Computed values

## HeLu₂Hf₂O₇ (100) in Fd3̄m
r2SCAN results
surface formation energy: 1.90 J/m^2

## Sm₂Rh₃Ge (101̄1) in R3̄m
r2SCAN results
surface formation energy: 1.55 J/m^2

## Pb₄SnTeS₄ (101̄7) in R3m
r2SCAN results
surface formation energy: 0.23 J/m^2

## AcNbO4 in I41/a, (112) surface
r2SCAN results
surface formation energy: 0.97 J/m^2

## potassium tantalate (100) in Pm3̄m
r2SCAN results
remark: may be polar
surface formation energy: 1.56 J/m^2

## NiGaAlO4 in P4122, (100) surface
r2SCAN results
surface formation energy: 1.96 J/m^2

## Cd₂Si₂Sb₃P (010) in C2
r2SCAN results
surface formation energy: 0.60 J/m^2

## Ta₂Cr₃Si (112̄0) in P6₃/mmc, treated as non-magnetic
r2SCAN+rVV10 results
surface formation energy: 3.60 J/m^2

## KLaS₄ (102) in P4/nbm
r2SCAN+rVV10 results
surface formation energy: 0.56 J/m^2

## MnNi9Ga2 in P4/mmm, (113) surface
r2SCAN results
surface formation energy: 1.93 J/m^2

## Heusler Ni₂NbGa (211), treated as non-magnetic
r2SCAN results
surface formation energy: 2.13 J/m^2

## TbCoC₂ (102) in Amm2, treated as non-magnetic
r2SCAN results
surface formation energy: 1.75 J/m^2